Computed values

r2SCAN gives an O atom (bonded to 4 In; 3.26 Å from the defect) at an O vacancy holding two H (charge +2; as one H on metal and a hydroxyl; the missing O was bonded to 4 In; nearest metals In at 1.9 Å, In at 2.2 Å, In at 2.3 Å, In at 2.5 Å and In at 3.7 Å) in non-crystalline In$_{2}$O$_{3}$ (remark: such values missed their lab check; a learned potential made the glass) a ¹⁷O C_Q of -2.79 MHz and an asymmetry parameter of the nuclear quadrupole interaction of 0.83.
B2GP-PLYP-D3(BJ)//ωB97X-D3(BJ) predicts that the gas-phase ion-pair formation e⁻ + Mo(NtBu)2(OH)2 → Mo(NtBu)2(OH)⁺ + OH⁻ + e⁻ (remark: not checked against measurements) has a 0 K thermochemical limit for the reaction of 9.46 eV.
binary-encounter-Bethe (BEB) theory on Hartree-Fock orbitals with an ωB97M-V threshold gives gaseous AuCl2 (name: gold dichloride) (remark: not checked against measurements; Hartree-Fock's electronic state may differ from DFT's) an ionization rate constant K$_{iz}$ for Maxwellian electrons at T$_{e}$ = 2 eV of 1.6e-16 m³/s, an ionization rate constant K$_{iz}$ for Maxwellian electrons at T$_{e}$ = 3 eV of 1.6e-15 m³/s, an ionization rate constant K$_{iz}$ for Maxwellian electrons at T$_{e}$ = 5 eV of 1.2e-14 m³/s and an ionization rate constant K$_{iz}$ for Maxwellian electrons at T$_{e}$ = 10 eV of 7e-14 m³/s.
optB88-vdW//r2SCAN+rVV10 predicts that an inhibitor layer of 3-hexyne (bound by hexyne + H* → C6H11*) on model native oxide of W: a-WO$_{3}$, 4.1 OH nm⁻² (slab cell with a surface area of 1.46 nm²) (remark: r2SCAN+rVV10 missed its lab check on layers' densities and losses; one patch of a glass that a learned potential made) has a reaction energy per additional molecule on increasing the coverage from 0 to 0.7 nm⁻² of -1.94 eV, a reaction energy per additional molecule on increasing the coverage from 0.7 to 1.4 nm⁻² of -1.95 eV, a reaction energy per additional molecule on increasing the coverage from 1.4 to 2 nm⁻² of -1.80 eV, a reaction energy per additional molecule on increasing the coverage from 2 to 2.7 nm⁻² of -1.48 eV and a reaction energy per additional molecule on increasing the coverage from 2.7 to 3.4 nm⁻² of -0.81 eV.
optB88-vdW//r2SCAN+rVV10 predicts that a full inhibitor layer of N,N-dimethylaniline (bound by PhNMe2 → C8H10N* + ½ H2) on clean (110) surface of tungsten (in-plane cell area 1.48 nm², areal density of 2.0 molecules/nm²) (remark: r2SCAN+rVV10 missed its lab check on layers' densities and losses) has an average reaction energy per molecule of -2.39 eV and an adsorption reaction energy of the weakest-bound molecule in the layer (negative = exothermic) of -1.96 eV.
LDA predicts that P42/nmc-phase HfO$_{2}$ with 6.25% Y cation substitution, charge-compensated by vacancies on 1.56% of O sites, plus uncompensated vacancies on another 3.12% of O sites (zero pressure, one Hf$_{30}$Y$_{2}$O$_{61}$ SQS) (remark: the same calculation in r2SCAN+rVV10 missed its lab check; the cell is held, and may deform if free; functionals disagree widely) has an average low-frequency dielectric constant at constant strain of 37.8, an ε$_{min}$^S (static, smallest principal value) of 21.9, an intermediate principal static dielectric constant at constant strain of 42.9 and an ε$_{max}$^S (static, largest principal value) of 48.5.
vdW-DF2 predicts that PH3 adsorbed on bare Ir(111) (coverage 0.98 per nm², reacted: split into PH2 (on Ir) and H (on Ir), 1 P-H bond opened) (remark: the same calculation in r2SCAN+rVV10 missed its lab check; other products may be lower) has a ΔE$_{ads}$, reactive, from the gas phase (exothermic < 0) of -1.43 eV.
HSE06 on r2SCAN+rVV10 geometries gives polar orthorhombic (Pca21) ZrO2 with Er on 6.25% of the cation sites and compensating vacancies on 1.56% of the O sites (stress-free, one quasi-random Zr30Er2O63 cell, uniform polarization reversal through the tetragonal structure) (remark: not checked against measurements) an activation barrier for ferroelectric switching of 30.6 meV per formula unit.
ωB97X-D3(BJ) predicts that gaseous Ta(NtBu)(NMe2)2⁻ (singlet, anion of: (tert-butylimido)bis(dimethylamido)tantalum) has a shortest central atom–ligand distance d(Ta–N) of 1.792 angstrom, a longest Ta(center)–N(ligand) distance of 2.033 angstrom, a smallest N–Ta–N bond angle of 114 degrees and a maximum N–Ta–N valence angle of 132 degrees.
RPBE//rev-vdW-DF2 predicts that the surface reaction SiBr$_{2}$Cl(ads) → SiBrCl(ads) + Br(ads) on C49-TiSi$_{2}$(021) with Si termination (lattice parameters a < c < b) has an E$_{TS}$ − E$_{IS}$, with the adsorbed reactant as initial state of 0.56 eV.
PBEsol ΔSCF on r2SCAN+rVV10 geometries gives a C atom (in C4F6; bonded to F and 2 C, and to Si of the surface) of reacted hexafluorobutadiene (turned into C5H3F6 (with CH3 from the slab, on Si)) on (101)-oriented α-cristobalite SiO$_{2}$ with surface concentrations of 2.4 × 10¹⁴ OSi(CH3)3/cm² and 2.4 × 10¹⁴ OH/cm² (adsorbed at an areal density of 0.61/nm²) (remark: its lab check passed, but had no case like this; one of several forms of this termination; other products may be lower) a BE(C 1s) relative to E$_{vac}$ of the surface prior to adsorption (single-line experimental calibration) of 291.99 eV.
r2SCAN ΔSCF on HSE06 geometries predicts that an O atom (bonded to 1 Si at 1.63 Å and 2 Hf at 2.13 to 2.20 Å; 4.6 Å from the defect's centre; 1.0 Å into the amorphous HfO2 from the interface) at an O vacancy (charge -1; spin moment 1 μB; 3.1 Å into the amorphous SiO2 from the interface) in a stack of amorphous HfO$_{2}$ on an amorphous SiO$_{2}$ substrate (remark: atoms' shifts narrowly missed their lab check; one small model of the interface; the mean of any spin-split line) has a ΔE$_{B}$(O 1s) relative to the same atom in the defect-free system of -0.33 eV.
HSE06-D3(BJ)//r2SCAN+rVV10 predicts that the reaction Co(HCOO)2* → Co vacancy + Co(HCOO)2(g) at a top Co atom (originally bonded to 5 Cl) on CoCl2(10-14) (1.49 nm² cell) (remark: not checked against measurements) has an E$_{des}$ of the etch product of 2.69 eV.
PBEsol ΔSCF on r2SCAN+rVV10 geometries gives a Si atom (bonded to 3 H and N, and to O of the surface) of intact adsorbed SiH3(NiPr2) on bare MgO(100) surface (adsorbed at an areal density of 0.71/nm²) (remark: its lab check passed, but had no case like this) a BE(Si 2p3/2) relative to E$_{vac}$ of the surface prior to adsorption (single-line experimental calibration) of 105.03 eV.
r2SCAN gives a Ga atom (neighbours O at 1.83, 1.84, 1.85 and 1.86 Å; nearest metal Ga at 3.05 Å; 2.5 Å from the defect) at interstitial H (charge +1; as a hydroxyl; nearest metals Ga at 2.3 Å, Ga at 2.4 Å, Ga at 2.5 Å, Ga at 2.5 Å and Ga at 3.1 Å) in amorphous Ga-Zn mixed oxide with a molar Ga-to-Zn ratio of 5:1 (remark: not checked against measurements; a learned potential made the glass; without the cell's charged background, about 0.2 eV higher per unit of positive charge; with the core hole its sign may differ) an initial-state Ga 1s core-level binding energy shift relative to the Ga average in the defect-free film of 0.37 eV and an initial-state chemical shift of the Ga 1s XPS binding energy from the same atom's defect-free value of 0.54 eV.
r2SCAN predicts that the 24 Ga atoms in underdense amorphous InGaZnO$_{4}$ of density 5.24 g/cm³ (sample 5, generated by quenching, no defect introduced) (remark: not checked against measurements; a learned potential made the glass) has an initial-state Ga 1s core-level shift (CLS) from the mean binding energy of all Ga sites, averaged over the 23 with 4 O nearest neighbours of -0.02 eV.
r2SCAN with HSE06 band edges predicts that a nickel interstitial in corundum (alumina) (remark: a lower state may be missing; less sure for a partly filled d or f shell; an unsure finite-size correction; the carriers may be the host's own; a charge may not be stable; the host's gap may be too narrow) has a (+4/+3) CTL above the VBM of 0.49 eV and a (+4/+3) CTL below the CBM of 7.62 eV.
RPBE//rev-vdW-DF2 predicts that the elementary step SiCl(CH3)2* + * → SiClCH3* + CH3* on Co(0001) has an E$_{TS}$ − E$_{IS}$, with the adsorbed reactant as initial state of 0.76 eV.
r2SCAN with HSE06 band edges + a polaron self-interaction correction predicts that Si on Sn's site in rutile SnO2 [P42/mnm] (in the growth that favours it most, with chemical potentials relative to the elements of -3.45 eV for Si and 0 eV for Sn) (remark: not checked against measurements) has a ΔE$_{f}$(q = +1) with the Fermi energy at the VBM of 1.12 eV.
ωB97X-D3(BJ) gives an intermediate of the gas-phase ligand exchange RhCl3 + Al(C2H5)3 → Rh(C2H5)Cl2 + Al(C2H5)2Cl (singlet, with both the old and the new bonds) a Rh–Cl distance (bond broken in the reaction) of 2.47 angstrom, a Rh-Cl Mayer bond order (bond broken by the reaction) of 0.51, an Al–C distance (bond broken in the reaction) of 2.25 angstrom, an Al-C Mayer bond order (bond broken by the reaction) of 0.29, a Rh–C distance (bond formed in the reaction) of 2.06 angstrom and a MBO of the Rh–C bond that forms in the reaction of 0.91.
rev-vdW-DF2//r2SCAN+rVV10 gives acetic acid adsorbed on fluorinated anatase TiO2(101), with 5.2 terminal F and 5.2 bridging F per nm² (molecular adsorption, coverage 0.86 nm⁻²) (remark: not checked against measurements) an E$_{ads}$ (negative for stable adsorption) of -0.52 eV.
rev-vdW-DF2 predicts that Mo(C$_{6}$H$_{6}$)$_{2}$/Mo$_{3}$Si(110) (Si-terminated) (remark: this method missed its lab check on binding energies) has a Gibbs adsorption energy within the harmonic approximation at 200 °C and 10 Pa of 0.28 eV, a Gibbs adsorption energy within the harmonic approximation at 300 °C and 10 Pa of 0.52 eV and a Gibbs adsorption energy within the harmonic approximation at 400 °C and 10 Pa of 0.77 eV.
r2SCAN+rVV10 with HSE06 band edges gives F on Te's site in alpha-As2Te3 [C2/m] (on the 4i site with 3 As neighbours at a mean 2.82 Å) (remark: this method missed its lab check) a highest stable defect charge state of 1 e and a lowest stable net charge of -1 e.
r2SCAN predicts that Au self-diffusion in bulk fcc Au (remark: this method missed its lab check) has a diffusion activation energy Q, including any defect formation of 0.94 eV.